Calculated properties

[DFT (r2SCAN)] amorphous InGaZnO4, O atom (bonded to 2 In, 1 Ga and 1 Zn; 2.78 Å from the defect) at interstitial H (charge +1; as a hydroxyl; nearest metals Ga at 2.6 Å, In at 2.6 Å, Zn at 2.6 Å, Zn at 2.9 Å and Ga at 3.2 Å) (remark: such values missed their lab check; a learned potential made the glass; includes a lasting rearrangement of the glass): ¹⁷O NMR quadrupolar coupling parameter C_Q = -0.71 MHz, quadrupole asymmetry parameter η = 0.22